Calculations on the initial uptake of Si2Cl6 after the inhibitor (dimethylamino)trimethylsilane (100 Pa; a full layer wherever it stays) on Si(100)-(2×1), with one H on each dimer atom versus amorphous SiO2 with 4.1 OH per nm² (precursor at 10 Pa) with transition-state theory on r2SCAN+rVV10 (no better than guessing on published processes) (remark: this method missed its lab check on sticking probabilities; first steps on ideal surfaces, not a film's selectivity; one patch of a glass that a learned potential made; the limits are for a further step that takes 1 s or no time; the slab has a lower form; this approach missed its lab check on selectivity) yield a lower-limit uptake-rate ratio of hydrogen-passivated silicon to SiO2 at 250 °C (log10 scale) of 3.6 and an upper limit of the log10 uptake rate ratio, H-terminated Si vs. SiO2, at 250 °C of 6.7.